Simulation summary

When the vacancy-fluorine pair (V(Ge)–F(O)) in rutile GeO₂ (charge -2, spin 1/2, about Cs symmetry, nucleus: Ge with 6 O at 1.86 to 1.91 Å, 1.91 Å from the atom with the most spin) is calculated with r²SCAN on HSE06 geometries, the e²qQ/h of ⁷³Ge is 11.7 MHz and the local spin population from Voronoi analysis is -0.009 electrons.